DFT results

[r2SCAN] MnSeO4 (Cmcm), -2.25% biaxial strain in the (001) plane, other dimensions held: average nearest-neighbor distance ⟨d_NN⟩ = 1.723 Å, shortest bond length from O to its first coordination sphere = 1.635 Å, first-shell O bond distance (max.) = 1.673 Å
[r2SCAN] hexagonal Zr3PtPdNiCd3 (P-62m), in the unit cell of Zr3PtPdNiAl3: average nearest-neighbor distance ⟨d_NN⟩ = 2.640 Å, average distance from the Cd site to its 12 nearest neighbors = 2.905 Å